rearranged amorphous Al₂O₃ with F, one impact of a neutral 5 eV H atom, incident along the surface normal, aim point 0.1 Å from the topmost Al, trajectory 0.84 Å from F (1.3 Å above the top) and 0.10 Å from a top Al, T = 0 K, depth measured down from the topmost host atom (negative above) / r²SCAN molecular dynamics (remark: one trajectory, not a mean; a learned potential made the glass) / kinetic energy of the projectile at t = 12.2 fs: 2.72 eV / kinetic energy of the projectile at t = 14.7 fs: 3.99 eV / kinetic energy of the projectile at t = 19.2 fs: 4.10 eV / kinetic energy of the projectile at t = 23.8 fs: 3.67 eV / kinetic energy of the projectile at t = 26.1 fs: 4.11 eV / kinetic energy of the projectile at t = 30.5 fs: 4.30 eV
amorphous SiO2 with 4.1 Si-CH3 per nm², one impact of a neutral 25 eV Kr atom, incident along the normal, aimed at a point 0.1 Å from the highest Si atom, on a line that passes 1.28 Å from H 1.7 Å above the top and 1.40 Å from C 0.8 Å above the top, slab at 0 K, at the moment of the greatest force on the projectile / r²SCAN molecular dynamics (remark: the total energy wasn't well conserved; one trajectory, not a mean; a learned potential made the glass) / projectile's kinetic energy: 7.46 eV
clean MgO(100), one impact of a neutral 50 eV Ar atom, 0° incidence, targeted 0.1 Å from the highest atom, which is O, passing 0.09 Å from O level with the top and 0.10 Å from Mg 2.1 Å under the top, 0 K slab, z positive into the surface from the host's highest atom / r²SCAN molecular dynamics (remark: one trajectory, not a mean) / kinetic energy of the projectile at t = 50.7 fs: 0.55 eV / kinetic energy of the projectile at t = 110.6 fs: 3.11 eV / kinetic energy of the projectile at t = 141.2 fs: 4.44 eV / kinetic energy of the projectile at t = 168.6 fs: 4.80 eV / kinetic energy of the projectile at t = 196.1 fs: 4.79 eV
dimerized Si(100) (2×1) with a single H chemisorbed on every dimer atom, one impact of a neutral 25 eV Kr atom, incident along the surface normal, on a trajectory passing 1.92 Å from the Si atom 1.2 Å below the top and 0.14 Å from the Si atom 2.5 Å below the top, substrate at 0 K, depth measured down from the topmost host atom, negative above it / r²SCAN molecular dynamics (remark: one trajectory, not a mean) / kinetic energy of the projectile at t = 56.2 fs: 9.64 eV / kinetic energy of the projectile at t = 58.4 fs: 8.23 eV / kinetic energy of the projectile at t = 137.7 fs: 1.67 eV / kinetic energy of the projectile at t = 256.5 fs: 1.67 eV / kinetic energy of the projectile at t = 412.7 fs: 0.01 eV / kinetic energy of the projectile at t = 538.1 fs: 0.28 eV